First-principles data

Compound, Symmetry, Case, Theory, Electron affinity (EA) [eV]
silver(I) phosphate, I4̄2m, "(110) slab, top layer half a layer of Ag, then O, from the bulk band edges", r2SCAN meta-GGA, 5.9
Y4N2Te2Se, C2/m, "(20-1) surface, ending in half a plane of Se over YTe, from the bulk band edges", r2SCAN meta-GGA, 4.1